First-principles data

Calculations on a sheet of GaTe (in-plane uniaxial ε = +1.5%, ⊥ shortest lattice translation) with PW91 yield an EA of 4.01 eV.